{"compound": "Se75Ge15Te10 glass", "method": "r²SCAN+rVV10", "remark": "a learned potential made the glass; this method failed its lab check; its conductivities tend to be low", "κ at 300 K in the Allen-Feldman model [W m-1 K-1]": 0.128, "thermal diffusivity (300 K) [mm²/s]": 0.102}
{"compound": "HfO2–La2O3–SiO2–Al2O3 glass (67.4 mol% HfO2, 13.4 mol% La2O3, 16.3 mol% SiO2, 2.9 mol% Al2O3)", "method": "r²SCAN+rVV10", "remark": "a learned potential made the glass", "harmonic specific heat at 500 K [J/g·K]": 0.370, "harmonic specific heat at 600 K [J/g·K]": 0.384}